Calculated properties

compound	symmetry	system	method	result	lab value
WMoSe2Te2	P-6m2	-	rev-vdW-DF2	a 3.413 angstrom; c-axis lattice parameter 13.61 angstrom	-
γ′-TaCo3	-	-	PBEsol	a 3.587 angstrom	a = 3.647 Å (α, fcc)
KAuCl4	I4/mcm	-	LDA	a 7.082 angstrom; c-axis lattice parameter 12.35 angstrom; crystallographic density D_x 4.052 g/cm^3; average nearest-neighbor distance ⟨d_NN⟩ 2.417 angstrom; separation of the closest pair of atoms 2.292 angstrom	KAuCl4 (monoclinic, P21/c): density 3.75 g/cm³
Pd5GaAs	P4/mmm	germanium on the gallium site (Ge(Ga)), substituted fraction x = 1/4	PBEsol	a 3.933 angstrom; c-axis lattice parameter 6.850 angstrom; mean distance between the dopant and its 12 nearest neighbours 2.755 angstrom; volumetric strain based on volume per atom 0.180 %	-
MgZnF4	-	slab model of the (100) surface, film thickness ca. 13 Å, Miller indices {110} referred to the underlying tetragonal lattice	PBE	a 3.134 angstrom; lattice parameter b 6.725 angstrom; average nearest-neighbor distance ⟨d_NN⟩ 1.998 angstrom; thickness excluding van der Waals radii 12.74 angstrom	-
MoB2	P6_3/mmc	carbon on the boron site (C(B)) (site 2 of 3), dopant: C, 3.12%	PBE	a 3.010 angstrom; c-axis lattice parameter 14.03 angstrom; mean distance between the dopant and its 3 nearest neighbours 1.692 angstrom; volumetric strain based on volume per atom -0.333 %	-
YSc3InN5	Imm2	-	PBEsol	a 3.251 angstrom; lattice parameter b 4.622 angstrom; c-axis lattice parameter 16.14 angstrom	-
MgCdHgTe3	P3m1	sodium on the magnesium site (Na(Mg)), substituted fraction x = 1/4	r2SCAN	a 4.629 angstrom; c-axis lattice parameter 11.40 angstrom; mean distance between the dopant and its 4 nearest neighbours 2.950 angstrom; volumetric strain based on volume per atom 1.157 %	-